1. unsupported 6-cation-layer (001) slab cleaved from ferroelectric o-HfO<sub>2</sub> (Pca21), polar axis c, with 1 × (O replaced by N on the positive face and H⁺ added on the negative face) per 26 Å² cell: r2SCAN on r2SCAN+rVV10 geometries (remark: not checked against measurements; rough, as the bare film leaves this phase) reaction energy per pair of surface charges added to the bare film, consuming NH<sub>3</sub> and releasing H<sub>2</sub>O (negative = favorable) 3.154 eV
2. unsupported 2-cation-layer (001) slab cleaved from ferroelectric o-Hf<sub>0.5</sub>Zr<sub>0.5</sub>O<sub>2</sub> (Pca21), polar axis c, Hf and Zr in alternate planes, with 2 H2O taken up on each face per 26 Å² cell: r2SCAN+rVV10 (remark: this method missed its lab check; includes the effect of the field from its faces' net charge; it may have no barrier to the lower form; rough, as the bare film leaves this phase; only metastable) integral adsorption energy per H<sub>2</sub>O, starting from the uncovered film (negative for exothermic uptake) -1.405 eV
3. unsupported 8-cation-layer (011) slab cleaved from ferroelectric o-ZrO<sub>2</sub> (Pca21), polar axis c, 1×2 cell, with 1 × (O²⁻ added on the positive face and O²⁻ taken off on the negative face) per 76 Å² cell: PBEsol on r2SCAN+rVV10 geometries (remark: not checked against measurements; rough, as the bare film leaves this phase) formation energy per surface charge pair, referenced to the bare film (negative values are favorable) 2.535 eV